GaAl3P4 (P-43m), Cr on Ga's site, an ordered alloy by HSE -> shortest Cr–P bond length, q = 0 2.38 Å, magnitude of the Cr displacement from its lattice site for defect charge 0 0.10 Å, shortest Cr–P bond length, q = -1 2.43 Å, magnitude of the Cr displacement from its lattice site for defect charge -1 0.00 Å, shortest Cr–P bond length, q = -2 2.44 Å, magnitude of the Cr displacement from its lattice site for defect charge -2 0.00 Å